According to vdW-DF-cx, Ir2PdIn2Ga intermetallic in No. 107 (remark: doubtful: it includes the strain energy of another functional's geometry) has a mixing enthalpy with respect to P4/mmm Ir2PdGa3 and P4/mmm Ir2PdIn3 of 31.81 meV per atom.